Computed values

With r2SCAN, we obtain for NaLiBi2 [P4/mmm] an E_f of -0.39 eV per atom.

Calculations on CsCl-type LaCd [Pm-3m] with r2SCAN yield an E_f of -0.37 eV per atom.

With r²SCAN+rVV10, we obtain for beta1-K2ThF6 an E_f of -3.93 eV per atom.

Calculations on CsBi2ClF6 [Pnnm] with r²SCAN+rVV10 yield an E_f of -2.57 eV per atom.

Calculations on ordered LiSb0.5As0.5 [P212121] with r2SCAN yield an E_f of -0.51 eV per atom.

With r²SCAN+rVV10, we obtain for Tl2WO3(TeO3) [R3m] an E_f of -1.52 eV per atom.

With HSE06+D3, we obtain for HOF [P212121] an E_f of -0.45 eV per atom.

With optB86b-vdW, we obtain for Y2GaI2 [P-3m1] an E_f of -1.08 eV per atom.

Calculations on YAs2O4I [Amm2] with r²SCAN+rVV10 yield an E_f of -1.97 eV per atom.

Calculations on corundum-type titanium(III) oxide [R-3c] with r²SCAN+rVV10 yield an E_f of -3.22 eV per atom. Experimentally, it has a formation enthalpy of -1570 kJ/mol (298 K).

Calculations on rhombohedral samarium oxyfluoride with r2SCAN yield an E_f of -4.16 eV per atom.

Calculations on MgBe2Cl6 [C2/m] with r²SCAN+rVV10 yield an E_f of -1.84 eV per atom.

With r²SCAN+D4, we obtain for grumiplucite (Bi2HgS4) [C2/m] an E_f of -0.41 eV per atom.

Calculations on BaMg2Ge2 [I4/mmm] with r2SCAN yield an E_f of -0.56 eV per atom.

With r2SCAN, we obtain for Rh6GeBiAs3 [P-6m2] an E_f of -0.44 eV per atom.

Calculations on Ca6HgSI6Br6 [R-3] with r2SCAN yield an E_f of -1.85 eV per atom.